Calculated properties

We ran DFT (PBEsol) on the band of the Si-Si stretch of SiH3 bonded to Si (mixed with the motion of the slab's own bonds; one mode per cell) at the reacting site before the step SiH3* → SiH* + H2(g) (at two bonded surface atoms (Si-SiH3 and Si-H)) on otherwise H-passivated (110) surface of Si (1.3 nm² per periodic cell) and found that its mean length of the stretching bonds is 2.357 Å.
When the band of the antisymmetric Si-O stretch of O bonded to C and Si (mixed with the skeletal bend at Si bonded to C and three O; one mode per cell) at the reacting site after the step O-H* + SiPh(OMe)3 → O-SiPh(OMe)2* + MeOH on SiO₂ (amorphous, surface OH: 4.1 nm⁻²) (1.5 nm² per periodic cell) is calculated with rev-vdW-DF2 (remark: one small patch, and a learned potential made the glass; the product may have lower forms), the mean length of the stretching bonds is 1.644 Å.